First-principles data

* HgCd16Zn7Se16S8 (space group Pm): HSEsol computed band gap 1.81 eV
* triclinic CuSe$_6$Cl$_2$ (space group P$\bar{1}$, triclinic): r²SCAN maximum local magnetic moment 0.44 Bohr magnetons, magnetization 0.00 T, energy of the lowest non-ferromagnetic order relative to the ferromagnetic state -6 meV per magnetic atom